Q: What does HSE06 give for Ba7SrNb4V4O24 (space group No. 121)?
A: The theoretical density is 6.39 g/cm³ and the E_compound − E_competing phases is 1 meV/atom.

Task: estimate the vdW-DF-cx result for TiTaSe (space group P4/nmm).
Answer: theoretical density 9.37 g/cm³, E_compound − E_competing phases 344 meV/atom and electronic DOS g(E_F) 0.96 per eV per atom

Q: What does r²SCAN give for CaCoPt2Si2 (space group No. 65)?
A: The theoretical density is 9.71 g/cm³, the E_compound − E_competing phases is 53 meV/atom, the cohesive energy is 5.41 eV per atom and the electronic DOS g(E_F) is 0.35 per eV per atom.

Task: estimate the r2SCAN+rVV10 result for AgCuZnGeTe4 (space group No. 82).
Answer: theoretical density 6.00 g/cm³, E_compound − E_competing phases 25 meV/atom and cohesive energy 3.06 eV per atom

Task: estimate the r²SCAN result for SmZrF7 (space group No. 4).
Answer: theoretical density 4.27 g/cm³ and E_compound − E_competing phases 27 meV/atom

Task: estimate the r²SCAN result for Zr3Fe4Si4 (space group No. 71).
Answer: theoretical density 6.24 g/cm³, E_compound − E_competing phases 18 meV/atom, cohesive energy 5.57 eV per atom and electronic DOS g(E_F) 0.48 per eV per atom

Q: What does r²SCAN give for Ga8Ta7VF48 (space group P1)?
A: The theoretical density is 4.33 g/cm³ and the cohesive energy is 4.97 eV per atom.

Q: What does r2SCAN+rVV10 give for CdZn4S5 (space group P3m1)?
A: The theoretical density is 4.35 g/cm³, the E_compound − E_competing phases is 23 meV/atom and the cohesive energy is 3.26 eV per atom.

Task: estimate the r²SCAN result for Sc4AlN3 (space group No. 194).
Answer: theoretical density 3.76 g/cm³, E_compound − E_competing phases 38 meV/atom, cohesive energy 5.99 eV per atom and electronic DOS g(E_F) 0.25 per eV per atom

Task: estimate the HSE06 result for Ca3SnV12O32 (space group No. 1).
Answer: theoretical density 3.43 g/cm³ and E_compound − E_competing phases 54 meV/atom

Task: estimate the r2SCANh result for LuVO3 (space group Pnma).
Answer: theoretical density 8.37 g/cm³ and E_compound − E_competing phases -25 meV/atom

Q: What does r2SCAN+rVV10 give for antiperovskite Sc3InN (space group No. 221)?
A: The theoretical density is 5.00 g/cm³, the cohesive energy is 5.33 eV per atom and the electronic DOS g(E_F) is 0.468 per eV per atom.

Task: estimate the r2SCAN+rVV10 result for Nd3ZnO (space group No. 63).
Answer: theoretical density 7.39 g/cm³, E_compound − E_competing phases -10 meV/atom and electronic DOS g(E_F) 0.64 per eV per atom

Q: What does r²SCAN give for ZrIr (space group No. 63)?
A: The theoretical density is 12.86 g/cm³, the E_compound − E_competing phases is -124 meV/atom, the cohesive energy is 7.36 eV per atom and the electronic DOS g(E_F) is 0.33 per eV per atom.

Q: What does r²SCAN give for Mg17AgAl11 (space group No. 8)?
A: The theoretical density is 2.39 g/cm³, the E_compound − E_competing phases is 1 meV/atom, the cohesive energy is 2.50 eV per atom and the electronic DOS g(E_F) is 0.32 per eV per atom.

Task: estimate the r²SCAN result for La2SnAs (space group No. 63).
Answer: theoretical density 6.26 g/cm³, E_compound − E_competing phases 19 meV/atom, cohesive energy 4.86 eV per atom and electronic DOS g(E_F) 0.52 per eV per atom

Q: What does r²SCAN give for Cu2HgSnSe3S (space group No. 8)?
A: The theoretical density is 6.24 g/cm³, the E_compound − E_competing phases is 11 meV/atom and the cohesive energy is 3.10 eV per atom.

Q: What does r²SCAN give for Sr3Rh8B6 (space group No. 69)?
A: The theoretical density is 8.04 g/cm³, the E_compound − E_competing phases is -2 meV/atom, the cohesive energy is 5.68 eV per atom and the electronic DOS g(E_F) is 0.27 per eV per atom.

Q: What does r²SCAN give for CaCu9Ga4 (space group No. 140)?
A: The theoretical density is 7.49 g/cm³, the E_compound − E_competing phases is -9 meV/atom, the cohesive energy is 3.66 eV per atom and the electronic DOS g(E_F) is 0.40 per eV per atom.

Q: What does r2SCAN+rVV10 give for Li6MgGa2 (space group R-3m)?
A: The theoretical density is 2.32 g/cm³, the E_compound − E_competing phases is 27 meV/atom, the cohesive energy is 2.15 eV per atom and the electronic DOS g(E_F) is 0.27 per eV per atom.

Q: What does r2SCAN+rVV10 give for Ga2AlN3 (space group No. 44)?
A: The theoretical density is 5.24 g/cm³, the E_compound − E_competing phases is 12 meV/atom and the cohesive energy is 5.04 eV per atom.

Task: estimate the r²SCAN result for Cd3BeSe4 (space group No. 121).
Answer: theoretical density 5.42 g/cm³ and cohesive energy 2.92 eV per atom

Q: What does r2SCAN+rVV10 give for SnSeS (space group P21/c)?
A: The theoretical density is 4.38 g/cm³, the E_compound − E_competing phases is 99 meV/atom and the cohesive energy is 3.47 eV per atom.

Task: estimate the r2SCAN+rVV10 result for UIrSn (space group No. 189).
Answer: theoretical density 14.35 g/cm³, E_compound − E_competing phases -114 meV/atom, cohesive energy 6.33 eV per atom and electronic DOS g(E_F) 0.78 per eV per atom